Calculated properties

When a substitutional P atom (P_Ag) in silver (space group #225) is calculated with LAK + defect scattering theory, the residual resistivity per atomic percent in the dilute limit is 8.92 μΩ cm per at.%. We ran r2SCAN with half a core hole on an O atom (neighbours Ga at 1.85 Å (which has 4 O), Zn at 2.10 Å (4 O), In at 2.11 Å (5 O)) in a-In–Ga–Zn–O with cation ratio In:Ga:Zn = 1:3:2 (defect-free, quenched sample 2, 1 eV broadening, energy scale calibrated to ZnO's measured peak) (remark: not checked against measurements; a learned potential made the glass) and found that its O K-edge absorption intensity at the top of peak 1 of 3 (as a cross section) is 1.20 Mb, its O K-edge XANES peak height (absolute cross section, 2nd of 3 peaks) is 0.77 Mb and its maximum cross-section of the 3rd of 3 peaks in the O K-edge absorption spectrum is 0.54 Mb. When Mg/Nb co-substituted wurtzite GaN with cation-site fractions of 25% Mg and 12.5% Nb (stress-free, one quasi-random Ga30Mg12Nb6N48 cell, uniform polarization reversal through the layered hexagonal structure) is calculated with HSE06 on r2SCAN+rVV10 geometries, the computed bandgap energy (at the transition state) is 1.97 eV. We ran RPBE on r2SCAN geometries on substitutional V on the Au site at the maximum of the generalized stacking fault energy (GSFE) curve for 1/6[11-2] slip on the (111) plane in gold (space group #225) (remark: not checked against measurements) and found that its segregation energy at the site closest to the fault plane (negative = bound) is 0.098 eV and its E_seg at the most stable site near the fault, negative for binding is 0.005 eV. When amorphous SiO2 bearing 4.1 OH per nm², with adsorbed SiCl2 (coverage 0.69 per nm², reacted: its Si on 1 O and 1 Si, inserted into a surface bond, and in the surface 1 Si-O bond opened) is calculated with rev-vdW-DF2//r2SCAN+rVV10 (remark: the same calculation in r2SCAN+rVV10 missed its lab check; one small patch, and a learned potential made the glass; the surface is metastable, as it has a lower form; other products may be lower), the ΔE_ads, reactive, from the gas phase (exothermic < 0) is -1.71 eV. We ran LC-ωPBE-D3(BJ)/SMD//B3LYP-D4 on the rupture of the Y–O linkage of Y(OH)2(H2O)–OSi(OH)3 (a molecular model of yttrium silicate) on reaction with HF in water (3 further explicit waters, etchant at 1 mol/L, a path on which the metal first binds the new group) (remark: this method missed its lab check; includes the metal's uptake of water; the metal may hold too few waters; forms with a further bridge, which can be much lower, were left out) and found that its ΔG of the product complex vs. separated reactants (25 °C) is -79.8 kJ mol⁻¹. When TiN(111), with a full layer of O in the places of the next N, after adsorbing 12.9 F per nm² (0.93 nm² cell) is calculated with r2SCAN+rVV10 (remark: a rebuilt layer, which a real surface needn't reach; from a provisional projection), the ICOHP(F-Ti), mean for added F bonded to 1 Ti is -6.55 eV and the average covalent bond order ICOBI between F and Ti for newly added F bonded to 1 Ti is 1.00. When the reaction Al(Cp)* → Al* + (Cp)* on Al-terminated Al3Ta(110) is calculated with RPBE//rev-vdW-DF2 (remark: this method puts whole depositions too far uphill), the reaction energy for separately adsorbed reactants and products is -0.20 eV. When an O vacancy near the SiO2/Si3N4 interface (0.2 Å into the amorphous SiO2 from interface 2, at a site bonded to 2 Si) is calculated with DFT-HSE06 (remark: one site in one model; the defect moves or rebonds away from this site), the integrated spin density in charge state +2 is 0.00 μB and the shortest Si–Si internuclear distance across the vacancy with defect charge q = +2 is 3.51 angstrom. We ran ωB97X-D3(BJ) on gaseous Al(SiH3)Cl2⁻ (doublet, anion of: dichloro(silyl)aluminium) and found that its net atomic charge of aluminum in the Hirshfeld scheme is 0.04 e, its q_Hirshfeld(SiH3) is -0.32 e, its Hirshfeld atomic charge of each Cl is -0.36 e, its spin population (Hirshfeld) of the aluminum atom is 0.71, its Hirshfeld spin population on the SiH₃ ligand is 0.15 and its Hirshfeld spin population on each Cl atom is 0.07. We ran DFT-r2SCAN on an O atom (bonded to 3 In and 1 Zn; 3.40 Å from the defect) at an O vacancy (charge +2; the missing O was bonded to 4 In; nearest metals In at 2.0 Å, In at 2.1 Å, In at 2.3 Å, In at 2.6 Å and In at 3.4 Å) in amorphous In-Zn oxide (In:Zn = 2:1) (remark: not checked against measurements; a learned potential made the glass; without the cell's charged background, about 0.2 eV higher per unit of positive charge; with the core hole its sign may differ) and found that its O 1s BE shift (initial state only) vs. mean O BE of the defect-free film is -0.05 eV and its defect-induced initial-state shift in the O 1s binding energy of the same atom is -0.14 eV. We ran DFT-PBEsol on migration of the Al_Ni–Va_Ni pair in fcc nickel (path: the lowest for long-range travel) and found that its diffusion barrier is 1.24 eV. When HfCp(NMe2)3 adsorbed on Co(0001), with a full layer of H in fcc hollows (coverage 1.19 per nm², intact) is calculated with r2SCAN+rVV10, the E_def(surface) is 0.01 eV, the adsorbate preparation energy is 0.13 eV, the interaction energy between the deformed adsorbate and the deformed surface is -1.02 eV and the E_ads,nl (nonlocal dispersion part of the adsorption energy) is -0.87 eV. When an In atom (bonded to 4 O at 2.02 to 2.09 Å) in amorphous InGaO_x (In/Ga = 3/1) (defect-free, quenched sample 1) is calculated with DFT-r2SCAN (remark: such values missed their lab check, which had only other elements; a learned potential made the glass), the ¹¹⁵In C_Q is -291 MHz and the electric-field-gradient (EFG) asymmetry η is 0.34. When an isolated neutral Cr–Zr atom pair (lowest electronic state found, spin-unrestricted) is calculated with scalar-relativistic Hartree-Fock (remark: unlike r2SCAN's), the N_α − N_β at R = 0.7 Å is 2, the N_α − N_β at R = 0.8 Å is 2, the N_α − N_β at R = 1.2 Å is 2, the N_α − N_β at R = 1.3 Å is 2 and the N_α − N_β at R = 1.4 Å is 2. When a C atom (in C14H17Ru; bonded to H, 2 C and Ru; one of 4 alike) of reacted Ru(EtCp)2 (split into C14H17Ru (on Ir) and H (on Ir)) on clean Ir(111) (coverage 0.98 per nm²) is calculated with PBEsol ΔSCF on r2SCAN+rVV10 geometries (remark: not checked against measurements; other products may be lower; a charge-transfer final state, so the main line may lie higher), the C 1s binding energy shift relative to C bonded to H, 2 C and Ru in gas-phase Ru(EtCp)2 (1.43, 1.43 and 2.18 Å from its heavy neighbors), with the adsorbate-free surface's work function added is 0.26 eV. We ran r2SCAN+rVV10 on one N2 molecule in Si27C18O45H54 model of organosilicate glass (SiCOH) with a methyl-to-silicon ratio of 2:3 (at one cell's bottleneck, centred 1.83 Å from the nearest atom of the undisturbed glass, closest contact N to H 2.52 Å, at the transition state) (remark: the glass is a bond-switching model; one of the path's saddles is unconfirmed, so the barrier may be too low; the top is approximate, as no saddle converged) and found that its largest harmonic wavenumber of the guest species with the host immobilized is 2490 cm-1, its 2nd highest harmonic frequency from the guest-only partial Hessian is 170 cm-1, its 3rd highest harmonic frequency from the guest-only partial Hessian is 160 cm-1, its ω_harm of the guest (4th highest mode, fixed host) is 100 cm-1 and its ω_harm of the guest (5th highest mode, fixed host) is 60 cm-1. We ran HSE06 on r2SCAN geometries on an O atom (bonded to 1 In, 1 Ga and 2 Zn; 3.35 Å from the defect) at an O vacancy (charge +2; the missing O was bonded to 1 Ga and 2 Zn; nearest metals Zn at 2.2 Å, Ga at 2.5 Å, Zn at 2.8 Å, Ga at 3.1 Å and Ga at 3.5 Å) in amorphous-phase InGaZnO4 (remark: such values missed their lab check; a learned potential made the glass) and found that its C_Q(¹⁷O) is 4.85 MHz. We ran r2SCAN ΔSCF on HSE06 geometries on a Si atom (bonded to 4 O at 1.60 to 1.65 Å; 2.3 Å from the defect's centre; 0.3 Å into the amorphous InGaZnO4 from the interface) at interstitial H (charge +1; 1.8 Å into the amorphous SiO2 from the interface) in a stack of a-SiO2/a-InGaZnO4 stack (remark: atoms' shifts narrowly missed their lab check; one small model of the interface; includes a wider rearrangement of the stack; the frozen core made Si's shifts 12% too large in test molecules) and found that its defect-induced shift in the Si 2p binding energy of the same atom is 1.28 eV. When gaseous Si(CH3)2(N(CH3)2)(CH2SiH2CH2SiH2N(CH3)2) is calculated with ωB97X-D3(BJ), the permanent dipole moment is 1.72 D. We ran rev-vdW-DF2//r2SCAN+rVV10 on MoCl5 adsorbed on a full inhibitor layer of 1,3-dimethylimidazol-2-ylidene (bound by IMe → C5H7N2* + ½ H2; 3.4 per nm²), less one molecule per cell, on bare W(110) (1.48 nm² cell) (remark: not checked against measurements) and found that its molecular E_ads, negative for exothermic adsorption is -3.75 eV. We ran DFT-r2SCAN on ordered C-for-N substitution (1 per 8 N sites) in aluminum nitride (space group #186) (wurtzite structure, neutral Al8N7C cell of symmetry Cm, in tension along [0001], other stresses relaxed) (remark: the cell distorts with no load, and only one orientation of that was followed) and found that its σ_true at 1% tensile strain is 2.52 GPa, its σ_true at 2.5% tensile strain is 6.42 GPa and its σ_true at 3.1% tensile strain is 7.93 GPa. We ran rev-vdW-DF2 on an isolated Co adatom on the bare MgO(100) surface (unreacted with the surface) (remark: the same calculation in r2SCAN+rVV10 missed its lab check) and found that its E_b = E_slab + E_atom − E_slab+atom is 1.32 eV. When the gas-phase reaction Zr(MeCp)H3 → Zr(MeCp)H2 + H is calculated with a collision-limit estimate on CCSD(T)//PBE0-D3(BJ) (remark: not checked against measurements), the log10 of an upper bound on the high-pressure rate constant in s⁻¹ at 200 °C is -17.2, the log10 of an upper bound on the high-pressure rate constant in s⁻¹ at 300 °C is -11.2 and the log10 of an upper bound on the high-pressure rate constant in s⁻¹ at 400 °C is -7.0.